Simulation summary

PBEsol+U predicts that MnSiO3 in R-3 (+1.6% biaxial strain in (0001), no Poisson relaxation) has a maximum spin magnetic moment on a single atom of 4.610 Bohr magnetons.